Calculated properties

Compound & Case & Functional & Remark & O 1s XPS binding energy shift (initial-state approximation) referenced to the mean of all O sites in the defect-free film [eV] & O 1s binding energy shift without final-state effects, relative to the same atom in the absence of the defect [eV] \\
\hline
a-InGaZnO (In:Ga:Zn = 2:3:1) & O atom (bonded to 1 In, 1 Ga and 2 Zn; 3.07 Å from the defect) at an O vacancy (charge 0; the missing O was bonded to 2 Ga and 1 Zn; nearest metals Ga at 1.6 Å, Ga at 1.7 Å, Zn at 2.7 Å, Ga at 3.4 Å and Zn at 3.5 Å) & r2SCAN meta-GGA & not checked against measurements; a learned potential made the glass; with the core hole its sign may differ & 0.63 & 0.11 \\
amorphous oxide of Ga and Zn in the atomic ratio 2:1 & O atom (bonded to 3 Ga and 1 Zn; 3.16 Å from the defect) at an O vacancy (charge 0; the missing O was bonded to 3 Ga; nearest metals Ga at 1.3 Å, Ga at 1.8 Å, Ga at 2.9 Å, Zn at 3.4 Å and Ga at 3.5 Å) & r2SCAN meta-GGA & not checked against measurements; a learned potential made the glass; includes a lasting rearrangement of the glass; with the core hole its sign may differ & 0.25 & -0.19 \\